First-principles data

[r2SCAN+rVV10] Ba2MnZrTe5 (Cmc21): ratio of bulk to shear moduli (K/G) = 1.95, P-wave velocity V_P = 3.12 km s⁻¹, S-wave velocity V_S = 1.73 km s⁻¹, average acoustic velocity = 1.92 km s⁻¹, θ_D = 176 K, minimum lattice thermal conductivity = 0.35 W m⁻¹ K⁻¹
[r2SCAN+rVV10] K4Pu3TiTe8 (R-3m): mean net atomic charge of K from Bader analysis = 0.79 e, mean net atomic charge of Pu from Bader analysis = 1.59 e, mean net atomic charge of Ti from Bader analysis = 1.50 e, mean net atomic charge of Te from Bader analysis = -1.18 e